Simulation summary

Within hybrid DFT (HSE06), trigonal AcGaIrO6 (#149) is found to have a calculated band gap of 1.75 eV.
Within hybrid DFT (HSE06), Ca2Mg2As3 (C2/m) is found to have a calculated band gap of 1.04 eV.
Within hybrid DFT (HSE06), Y(OH)2Br (P21/m) is found to have a calculated band gap of 5.17 eV.
Within DFT (r2SCAN), monoclinic AgScP2O7 (#14) is found to have a calculated band gap of 3.90 eV.
monoclinic Rb2UPu2S6 (#12) was studied in hybrid DFT (HSE06), where its calculated band gap equals 2.34 eV.
tetragonal RuOF (#84) was studied in hybrid DFT (HSE06), where its calculated band gap equals 1.78 eV.
monoclinic MnPaTiO6 (#15) was studied in r2SCAN+U, where its calculated band gap equals 1.36 eV.
K3SeBrF6 (P4/mbm) was studied in DFT (r2SCAN), where its calculated band gap equals 4.49 eV.